First-principles data

orthorhombic WTc2H [Immm], (110)-oriented surface
functional: r2SCAN+rVV10
surface energy: 2.7 J/m2

hexagonal Na3TaNb2O6 [P63/mmc], (0001)-oriented surface
functional: DFT-r2SCAN
surface energy: 1.2 J/m2

cubic V6CoGa [F4132]
functional: DFT-r2SCAN
formation energy: -0.2 eV/atom

tetragonal chlorine monofluoride [I4mm], (301)-oriented surface
functional: r2SCAN+rVV10
remark: perhaps lowered by a distortion
surface energy: 0.0 J/m2

tetragonal Cu3AlS4 [I-42m]
functional: DFT-r2SCAN
contrast of the reflectance between polarisations at 555 nm: 0 points

orthorhombic RbBaAsSe4 [Pnma]
functional: r2SCAN+rVV10
calculated band gap: 1.3 eV

SrCaTa2Nb2O12 [P2/c]
functional: r2SCANh
calculated least direct gap: 5.09 eV
calculated band gap with spin-orbit coupling: 5.07 eV
density: 6.19 g/cm³
energy above competing phases: 23 meV/atom

monoclinic TlCuO [C2/c]
functional: r2SCAN+U
formation energy: -0.6 eV/atom